DFT results

PET-OMat-S+D3(BJ) (machine-learned potential) gives La₃Au₃AsP₂H₃ (R3) a bulk modulus B of 89 GPa.